Q: What does HSE06 give for a HgTl₂SnI₄(0 1 0) slab in C2/m (7.0 Å film)?
A: The mean distance to the nearest neighbour is 3.254 Å, the distance between the film's outermost nuclei is 4.707 Å and the shortest distance between two atoms is 3.009 Å.